DFT results

formula & symmetry & system & method & remark & result \\
\hline
InSb & - & C$_\text{i}$ center, Δμ$_i$ = 0 for all elements, relative to the elemental phases & rev-vdW-DF2 with HSE06 band edges & an unsure finite-size correction; a lower state may be missing; not checked against measurements & defect formation energy E^f for a mid-gap Fermi level 4.55 eV; equilibrium charge state for a mid-gap Fermi level 1 e \\
anatase (TiO$_2$) & - & Ga$_\text{Ti}$ center, Δμ$_i$ = 0 for all elements, relative to the elemental phases & hybrid DFT (HSE06) & a hybrid suits this metal reservoir poorly; not checked against measurements & defect formation energy E^f for a mid-gap Fermi level 5.49 eV; equilibrium charge state for a mid-gap Fermi level -1 e; formation energy at the VBM for charge state -1 7.33 eV \\
GaN & - & Pd$_\text{i}$ center, Δμ$_i$ = 0 for all elements, relative to the elemental phases & rev-vdW-DF2 with HSE06 band edges & a lower state may be missing; not checked against measurements & defect formation energy E^f for a mid-gap Fermi level 6.09 eV; equilibrium charge state for a mid-gap Fermi level 0.00 e \\
rutile GeO$_2$ & - & S$_\text{O}$ center, Δμ$_i$ = 0 for all elements, relative to the elemental phases & rev-vdW-DF2 with HSE06 band edges & not checked against measurements & defect formation energy E^f for a mid-gap Fermi level 5.78 eV; equilibrium charge state for a mid-gap Fermi level 0.00 e \\
monoclinic As$_2$Se$_3$ & - & H$_\text{i}$ center, Δμ$_i$ = 0 for all elements, relative to the elemental phases & rev-vdW-DF2 with HSE06 band edges & a lower state may be missing; not checked against measurements & defect formation energy E^f for a mid-gap Fermi level 0.65 eV; equilibrium charge state for a mid-gap Fermi level 1 e \\
GaAs & - & C$_\text{i}$ center, Δμ$_i$ = 0 for all elements, relative to the elemental phases & r2SCAN with HSE06 band edges & a lower state may be missing; not checked against measurements & defect formation energy E^f for a mid-gap Fermi level 4.88 eV; equilibrium charge state for a mid-gap Fermi level 0.00 e \\
B-Nb2O5 & C2/c & C on Nb's site, with the pure elements as reservoirs & hybrid DFT (HSE06) & a hybrid suits this metal reservoir poorly; not checked against measurements & defect formation energy E^f for a mid-gap Fermi level 7.44 eV; equilibrium charge state for a mid-gap Fermi level -1 e; formation energy at the VBM for charge state +3 2.55 eV; formation energy at the VBM for charge state -1 9.53 eV \\
Al$_7$InN$_8$ & Cm & Bi$_\text{In}$ center, ordered alloy, elemental reference states for all atomic chemical potentials & hybrid DFT (HSE06) & not checked against measurements & defect formation energy E^f for a mid-gap Fermi level 3.75 eV; equilibrium charge state for a mid-gap Fermi level 1 e; formation energy at the VBM for charge state +2 -0.52 eV; formation energy at the VBM for charge state +1 1.48 eV; formation energy at the VBM for charge state 0 4.16 eV \\